{"formula": "amorphous SiO2 with 4.1 OH per nm²", "case": "reaction [C4H7O2]* + HfCp(NMe2)3 → NMe2* + [C4H7O2]Hf(C5H5)(NMe2)2 (HfCp(NMe2)3 = (cyclopentadienyl)tris(dimethylamido)hafnium) at a full inhibitor layer of butanoic acid (bound by nPrCOOH + OH* → C4H7O2* + H2O; 3.4 per nm²), 1.45 nm² cell, gas at 10 Pa", "xc": "transition-state theory on r²SCAN+rVV10", "remark": "not checked against measurements; from a constrained structure, not a true saddle; one patch of a glass that a learned potential made; the slab has a lower form; with estimated vibrations", "lg(r_net / s⁻¹) per site, competing pathways excluded, T = 150 °C": -22.2, "lg(r_net / s⁻¹) per site, competing pathways excluded, T = 250 °C": -18.9, "lg(r_net / s⁻¹) per site, competing pathways excluded, T = 350 °C": -16.7}